TaNbAsP [Imm2] by GGA-PBE → density of states N(E) averaged over approximately E_F ± 0.4 eV 0.266 states/eV per atom
ScVSiGe [P2_1], 2 + 2 superlattice by WC → density of states N(E) averaged over approximately E_F ± 0.4 eV 0.604 states/eV per atom
half-Heusler DyPtBi by DFT-LDA (remark: doubtful) → density of states N(E) averaged over approximately E_F ± 0.4 eV 2.743 states/eV per atom, spin polarisation of the electronic states near the Fermi level -89.10 %
RuOs [P-6m2], 1 + 1 superlattice by r2SCAN meta-GGA → density of states N(E) averaged over approximately E_F ± 0.4 eV 0.683 states/eV per atom, isotropically averaged Drude plasma energy 8.608 eV, in-plane Drude plasma frequency 8.200 eV, ħω_p,c 9.372 eV, (ρλ)_avg over directions 5.136 10⁻¹⁶ Ω m², ρλ perpendicular to the c-axis 5.803 10⁻¹⁶ Ω m²
YIrMg [Imma] by rev-vdW-DF2 → density of states N(E) averaged over approximately E_F ± 0.4 eV 0.587 states/eV per atom
CoPtCu2 [P4mm] by SCAN → density of states N(E) averaged over approximately E_F ± 0.4 eV 0.535 states/eV per atom, spin polarisation of the electronic states near the Fermi level -38.23 %, maximum local spin moment 2.044 μ_B
ZrSnS4 [C2/m] by PBE+D3(BJ) → density of states N(E) averaged over approximately E_F ± 0.4 eV 0.117 states/eV per atom
TiVGe2Si2 [F222], 1 + 1 superlattice by GGA-PBEsol → density of states N(E) averaged over approximately E_F ± 0.4 eV 0.407 states/eV per atom
Ga2AlInN2As2 [P3m1], 1 + 1 superlattice by GGA-PBEsol → density of states N(E) averaged over approximately E_F ± 0.4 eV 0.225 states/eV per atom
TaVNb2C2N2 [Pm], 1 + 1 superlattice by revPBE → density of states N(E) averaged over approximately E_F ± 0.4 eV 0.562 states/eV per atom
PdPtGeSi [Pm], 2 + 2 superlattice by r2SCAN meta-GGA → density of states N(E) averaged over approximately E_F ± 0.4 eV 0.250 states/eV per atom
C15 HfCo2 by LDA (VWN) → density of states N(E) averaged over approximately E_F ± 0.4 eV 1.365 states/eV per atom, spin polarisation of the electronic states near the Fermi level -13.66 %, maximum local spin moment 0.301 μ_B